## ordered Hf0.25Ti0.75O2 (space group P2), ε_biax = +3% in the (001) plane
r²SCANh results
computed lowest direct bandgap: 3.942 eV

## TiGe3O8 (space group C2/m), ε_biax = +2% in the (010) plane
r²SCAN+rVV10 results
computed lowest direct bandgap: 2.475 eV